formula; space group; functional; result
PtAu2ZrO5; Pmn21; r²SCAN+rVV10; "largest atomic moment 0.13 μB; magnetisation 0.01 T; size of the spin polarisation at Fermi level 49 %; lead of parallel spins over the best other order 21 meV per magnetic atom"
sodium tetrachloroberyllate; Pnma, #62; r²SCAN0; "calculated least direct gap 8.15 eV; density 2.02 g/cm³; energy above competing phases -21 meV/atom"